Simulation summary

formula & system & theory & remark & ΔH(298 K) relative to separated reactants [kJ/mol] \\
\hline
reactant complex of the gas-phase protolysis MoH2Cp2 + HCl → MoH2CpCl + CpH & calculated as a singlet & PBE0-D3(BJ)//ωB97X-D3(BJ) & not checked against measurements & -37.9 \\